Simulation summary

1. Ga3NO3 (space group Pm): r²SCAN number of electrons in occupied 4s states per Ga atom 0.6, centroid of the occupied Ga 4s PDOS (E_VBM = 0) -7.04 eV, number of electrons in occupied 4p states per Ga atom 0.8, centroid of the occupied Ga 4p PDOS (E_VBM = 0) -4.29 eV, number of electrons in occupied 2p states per O atom 4.9, centroid of the occupied O 2p PDOS (E_VBM = 0) -4.05 eV